Simulation summary

single Al adatom on monolayer MoS2 under 1.5% of biaxial tension / rev-vdW-DF2 (remark: the same calculation in r2SCAN+rVV10 missed its lab check on metal adatoms) / adatom adsorption energy E_ads (gas-phase atom as zero, negative if bound): -1.686 eV
a single Ru adatom on W(110) with Sn in a quarter of its top layer / RPBE (remark: the same calculation in r2SCAN+rVV10 missed its lab check on metal adatoms; the added element's arrangement is assumed) / adatom adsorption energy E_ads (gas-phase atom as zero, negative if bound): -5.269 eV
single adatom of Cu on Ru(0001) with one quarter of its top-layer sites taken by Ag / r²SCAN+rVV10 (remark: this method missed its lab check on metal adatoms; the slab's magnetism may be an artefact; the added element's arrangement is assumed) / adatom adsorption energy E_ads (gas-phase atom as zero, negative if bound): -3.626 eV
single Mo adatom on 3% biaxially tensile-strained Cu(110) / DFT-PBEsol (remark: the same calculation in r2SCAN+rVV10 missed its lab check on metal adatoms; the adatom is metastable, as it's lower once it enters or rearranges the surface) / adatom adsorption energy E_ads (gas-phase atom as zero, negative if bound): -3.739 eV